Calculated properties

Crystal  Space group  System  Method  Remark  Result  expt.
unpassivated a-Al2O3  -  one impact of a neutral 25 eV Ar atom, at normal incidence, lateral offsets 0.79 Å from O (0.6 Å down from the top) and 0.88 Å from Al (1.2 Å down from the top), surface at 0 K  r2SCAN molecular dynamics  one trajectory, not a mean; a learned potential made the glass  final kinetic energy of the remaining atoms after 242 fs 7.57 eV; end-of-run PE gain (after 242 fs) 8.22 eV; energy dissipated by the damping representing the surrounding solid by the end of the 242 fs run 7.97 eV  -
a-CaMgSi2O6  -  over 5 supercells of 110 atoms each  r2SCAN+rVV10  a learned potential made the glass  density 2.78 g/cm³  -
amorphous Ga-Zn oxide (Ga:Zn = 5:1)  -  Ga atom (neighbours O at 1.84, 1.84 and 1.87 Å; H at 1.60 Å; nearest metal Zn at 2.97 Å; 1.6 Å from the defect) at an O vacancy holding one H (charge +1; as H on metal; the missing O was bonded to 3 Ga; nearest metals Ga at 1.9 Å, Ga at 2.0 Å, Ga at 2.3 Å, Ga at 3.4 Å and Ga at 3.4 Å)  HSE06 on r2SCAN geometries  such values missed their lab check; a learned potential made the glass  ⁷¹Ga quadrupole coupling C_Q (eQV_zz/h) 23.2 MHz; EFG asymmetry parameter η 0.58  -
amorphous In-Ga-Zn oxide (In:Ga:Zn = 1:1:4)  -  Zn atom (neighbours O at 1.85, 1.86 and 2.01 Å; nearest metal Zn at 2.86 Å; 2.15 Å from the defect) at an O vacancy (charge +2; the missing O was bonded to 1 In and 3 Zn; nearest metals Zn at 1.8 Å, Zn at 2.0 Å, Zn at 2.2 Å, In at 2.4 Å and Ga at 3.5 Å)  LAK on r2SCAN geometries  such values missed their lab check; a learned potential made the glass; the sign means little, as η is near 1  C_Q(⁶⁷Zn) 45.0 MHz; EFG asymmetry parameter η 0.90  -
a-In–Ga–Zn–O with cation ratio In:Ga:Zn = 2:1:1  -  O atom (bonded to 2 In and 2 Zn; 3.57 Å from the defect) at an O vacancy (charge +2; the missing O was bonded to 3 In and 1 Ga; nearest metals In at 2.2 Å, In at 2.3 Å, Ga at 2.4 Å, In at 2.5 Å and In at 3.3 Å)  HSE06 on r2SCAN geometries  such values missed their lab check; a learned potential made the glass  ¹⁷O C_Q 2.23 MHz  -
orthorhombic Pd2In  Pnma  -  r2SCAN+SOC + Boltzmann transport  the same calculation in r2SCAN missed its lab check  phonon-limited electrical resistivity along a at 373 K 31.3 uOhm cm; phonon-limited electrical resistivity along b at 373 K 13.3 uOhm cm; c-axis phonon-limited resistivity at 373 K 9.59 uOhm cm; direction-averaged phonon-limited resistivity at 373 K 14.2 uOhm cm  -
sinoite (Si2N2O)  -  point defect Co_Si, spin-polarized, total moment 5 μB at charge state 0 and 4 μB at charge state -1  HSE06 + one-dimensional multiphonon theory  other routes probably dominate; such values missed their lab check badly, and real capture can be far faster  hole-capture cross section of the -1 charge state at 300 K, direct multiphonon process 1.5e-16 cm²; hole-capture cross section of the -1 charge state at 150 K, direct multiphonon process 2.3e-16 cm²; hole-capture cross section of the -1 charge state at 450 K, direct multiphonon process 1.3e-16 cm²; Cp (300 K, direct multiphonon capture, defect charge q = -1 before capture) 1.1e-09 cm³/s; activation energy of the hole capture cross section near 300 K for charge state -1 -0.01 eV  -
MgZnO2 (Pmc21) with Sb replacing 6.25% of the Mg atoms, i.e. 1.3×10²¹ Sb atoms per cm³  -  long-range-ordered alloy, q = 0 dopant with periodic images, r2SCAN lattice of the undoped host, site point group m, no SOC  LAK on r2SCAN geometries  not checked against measurements; another form is close in energy, and other methods may prefer it  theoretical Ē_IB − E_VBM of the lowest in-gap impurity band 0.09 eV; theoretical low-energy edge of the first impurity band in the forbidden gap, referenced to the valence band edge 0.04 eV; theoretical upper edge of the lowest in-gap impurity band above the VBM 0.13 eV; filling of the first impurity band in the gap 100 %; Sb character of the lowest in-gap impurity band 0.0 %; antimony-neighbour weight of the lowest impurity band in the gap 19 %  -
reaction MoH2Cp2* → MoHCp2* + H* on Mo(111)  -  -  optB88-vdW//rev-vdW-DF2  this method puts whole depositions too far uphill; an adsorbate's ring lies on the surface, and has nearly left its metal  ΔE_rxn (species adsorbed separately) -0.10 eV  -
a-In–Ga–Zn–O with cation ratio In:Ga:Zn = 1:1:2  -  H atom (neighbours Zn at 1.68 Å (which has 3 O), In at 1.91 Å (5 O); nearest O at 2.66 and 2.75 Å) at an O vacancy holding two H (charge 0; as two H on metals; the missing O was bonded to 2 In and 2 Zn; nearest metals Zn at 1.8 Å, In at 2.2 Å, In at 2.4 Å, Zn at 2.6 Å and Ga at 3.3 Å)  DFT-r2SCAN  such values missed their lab check, which had only other elements; a learned potential made the glass  ²H quadrupolar coupling constant (C_Q) 0.053 MHz; EFG asymmetry parameter η 0.51  -
Ge  -  point defect Li_i, at the measured lattice, charge +1, Td symmetry, local vibrational mode: the only one, 3-fold degenerate  DFT-r2SCAN  -  harm. freq. 374 cm^-1; harmonic wavenumber for a supercell of 64 lattice sites with single-k-point sampling 381 cm^-1; harmonic vibrational wavenumber after ⁷Li → ⁶Li substitution of the defect Li atom 399 cm^-1  -
the reaction NH3* → NH2* + H* on Ru(10-15) precovered with 1.2 dmpd per nm²  -  1.69 nm² cell, dmpd: 2,4-dimethylpentadienyl  r2SCAN+rVV10//rev-vdW-DF2  the same calculation in rev-vdW-DF2 missed its lab check on clean surfaces' barriers  activation energy (Ea) relative to the adsorbed reactant state 0.91 eV; reverse barrier height, Eb,rev, from products at infinite separation on the surface 1.47 eV  -
a-GeSe2  -  reaction Ge-Se + HBr → Ge-Br + H-Se of one molecule with one Ge-Se bond, in the product state after cleavage of one typical Ge–Se bond (length 2.36 Å, Ge–Se–Ge angle 102°, Ge center bound to 4 Se, departing Se to 2 Ge)  r2SCAN+rVV10  a learned potential made the glass  distance between the attacked Ge and the leaving Se 3.11 Å; separation between the Ge under attack and the incoming molecule's Br 2.34 Å; distance between the attacking molecule's bromine and the transferring hydrogen 4.67 Å; distance between the leaving-group selenium and the transferring hydrogen 1.48 Å  -
the reaction Ir(EtCp)(cod)(g) + 13/12 HCHO(g) → Ir(s) + 13/6 cyclo[C(CHCH3)CHCHCHCH](g) + 11/12 CH4(g) + 13/12 H2O(g)  -  cod: 1,5-cyclooctadiene  ωB97M(2) with measured sublimation enthalpies  the same calculation in ωB97M-V missed its lab check  ΔH_298K for the reaction 1.24 eV  -
monoclinic ZrO2  -  C_O–Cl_O center, defect charge +3, O site with CN = 3, host d(O–Zr) = 2.05–2.16 Å  DFT-r2SCAN  -  Bader charge on a single Zr atom at 4.4 Å from the defect centre 2.62 e; Bader charge on a single O atom at 6.2 Å from the defect centre -1.33 e  -
c-In2O3  -  F_O–Si_In center, charge +2, C1 symmetry, local vibrational mode: the 2nd highest of 5  DFT-r2SCAN  its lab check passed, but had no case like this  harm. freq. 760 cm^-1; harmonic LVM frequency ω with ³⁰Si instead of ²⁸Si as the defect Si atom 752 cm^-1; harmonic wavenumber after ¹⁶O → ¹⁸O isotopic substitution of one oxygen atom 1.70 Å from the defect's silicon 754 cm^-1  -
cubic W(901) slab  Im-3m  vicinal to (100), no surface reconstruction  RPBE on rescaled PBEsol geometries  not checked against measurements  surface formation energy 3.78 J/m^2  W (Im-3m): mean surface energy 2.9 J/m² (crystal-vapour)
YAG (Y3Al5O12)  Ia-3d  point defect Ag_Y  DFT-HSE06  -  emission FWHM at 300 K for electron capture in charge state -1 0.71 eV  -
GaCl2(CF3COCHCOCF3) + e⁻ → GaCl2 + [CF3COCHCOCF3]⁺ (rearranged) + 2 e⁻, gas phase  -  hfac: hexafluoroacetylacetonato  PBE0-D3(BJ)//ωB97X-D3(BJ)  not checked against measurements  thermochemical threshold Eth(0 K) 14.34 eV  -
Si–Ge bond oxidation in SiF3-Ge(GeH3)3 (SiGe cluster model) by aqueous H2O2  -  with 3 extra water molecules treated explicitly, 1 mol L⁻¹ etchant, oxidation via a multistep mechanism  r2SCAN-D4/SMD//B3LYP-D4  this method missed its lab check; ωB97M-V's barriers for Ge and SiGe are far above those from measured etch rates  Gibbs free energy of activation ΔG‡ at 25 °C for the greatest climb from the reactants or any previously reached minimum 28.4 kJ mol⁻¹; lg(k/s⁻¹) per bond from Eyring theory at 25 °C and c(etchant) = 1 mol/L 7.8  -
HfZrO4  Pc  Si_Hf–V_O center, polar orthorhombic phase, Hf and Zr in alternate (001) planes, charge +2, at a 3-fold site of O, C1 symmetry, local vibrational mode: the 2nd highest of 2  DFT-r2SCAN  its lab check passed, but had no case like this; may lie within the host's longitudinal optical band  harm. freq. 815 cm^-1; harmonic LVM frequency ω with ³⁰Si instead of ²⁸Si as the defect Si atom 807 cm^-1; harmonic wavenumber after ¹⁶O → ¹⁸O isotopic substitution of one oxygen atom 1.68 Å from the defect's silicon 807 cm^-1  -
amorphous Ga-Zn-O with Ga:Zn = 1:2  -  H atom (neighbours Ga at 1.60 Å (which has 3 O); nearest O at 2.73 and 2.73 Å) at an O vacancy holding one H (charge 0; as H on metal; the missing O was bonded to 3 Ga; nearest metals Ga at 1.7 Å, Ga at 1.9 Å, Ga at 2.3 Å, Zn at 3.4 Å and Zn at 3.7 Å)  HSE06 on r2SCAN geometries  not checked against measurements; a learned potential made the glass; it may ionize in a larger cell; this form is never the stable one in HSE06  ¹H isotropic hyperfine parameter a 84 MHz; principal hyperfine parameter Aii of ¹H (smallest in magnitude) 77.0 MHz; ¹H hyperfine coupling tensor principal component (intermediate in magnitude) 79.0 MHz; principal value of A(¹H) with the largest magnitude 95.0 MHz  -
β-phase Si3N4 (0001) surface with areal densities of 6.0 NH2/nm² and 6.0 NH/nm²  -  band of the antisymmetric N-H stretch of NH2 bonded to Hf (the lower in wavenumber of 2 such; one mode per cell) at the reacting site after the step N-H* + N-Hf(NH2)3* → (N)2Hf(NH2)2* + NH3 (earlier: HfCl4 binds at N-H and loses Cl as HCl, then NH3 replaces the grafted group's Cl with NH2, releasing HCl (three times)), simulation cell of 1.5 nm²  r2SCAN+rVV10  the product may have lower forms  avg. bond length (stretching bonds) 1.016 Å; Cartesian interatomic force constant along the bond 40.6 eV/Å²  -
cubic Ga3AlP4  P-43m  point defect As_Ga, ordered phase of the alloy  DD-RSH-CAM  -  emission linewidth at 300 K for hole capture by the 0 charge state 0.24 eV  -